Calculated properties

Task: estimate the OFR2 result for Ba3CaMg in Cmcm.
Answer: DOS near E_F (about ±0.2 eV) 1.506 states/eV per atom

Q: What does DFT (r2SCAN) give for Ba substituting for Ti in Ti2C in Fd-3m (12.5% Ba)?
A: The length of lattice vector a is 8.897 Å, the avg. dopant–NN distance (3 neighbors) is 2.749 Å and the ΔV/V (per-atom volumes) is 9.838 %.

Q: What does hybrid DFT (HSE06) give for CoCu3Pt2Ti2 in Pm?
A: The DOS near E_F (about ±0.4 eV) is 0.293 states/eV per atom.

Q: What does DFT (r2SCAN) give for Pb4S7SeTa4 in Cm?
A: The mean bond length at the Se site for 3-fold coordination is 2.588 Å and the mean bond length at the S site for 3-fold coordination is 2.477 Å.

Task: estimate the r2SCAN+rVV10 result for the Pt_Co defect (next to 6 Sc and 3 Zn) in CoScZn in P31m (1 in 9).
Answer: DOS near E_F (about ±0.4 eV) 0.720 states/eV per atom

Task: estimate the PET-MAD-S 1.6 (machine-learned potential) result for Ta3S4 in P63/m.
Answer: formation energy from the elements -1.2 eV atom⁻¹

Q: What does MACE-MPA-0 (machine-learned potential) give for BiSb5Te8 in Immm?
A: The formation energy from the elements is -0.1 eV atom⁻¹.

Q: What does DFT (PBEsol) give for a (100) slab of CuGe2IrLa in I-4m2 (8.3 Å film)?
A: The work function φ is 3.6 eV.

Task: estimate the DFT (PBEsol) result for a (11-20) slab of Cd2MgSe5Zn2 in R3m (8.3 Å film).
Answer: γ_surf 0.4 J m⁻²

Task: estimate the DFT-LDA result for NbSn2Se3S3 in Cm (remark: doubtful: it includes the strain energy of another functional's geometry).
Answer: formation energy from the elements -0.6 eV atom⁻¹

Task: estimate the OFR2 result for trititanium aluminide in I4/mmm.
Answer: DOS near E_F (about ±0.4 eV) 1.065 states/eV per atom

Task: estimate the DFT (PBEsol) result for a two-dimensional crystal of Ni2SSe3.
Answer: electron affinity χ 5.0 eV

Q: What does DFT (r2SCAN) give for a (11-20) slab of zinc metasilicate in R3m (11.0 Å film)?
A: The electron affinity χ is 3.8 eV.

Task: estimate the HSEsol result for a (10-10) slab of Au6Ba2MgSi in R-3m (7.8 Å film) (remark: doubtful: it includes the strain energy of another functional's geometry).
Answer: γ_surf 0.7 J m⁻²

Task: estimate the hybrid DFT (HSE06) result for the (11-20) surface of La2LuScO6 in P-6m2 (5.6 Å film).
Answer: electron affinity χ 1.3 eV

Q: What does DD-r2SCANH give for the Cs_Rb defect (site 2 of 2) in Cl2F2PdRb2 in Pmm2 (1 in 8)?
A: The calculated electronic gap between occupied and empty levels is 6.058 eV.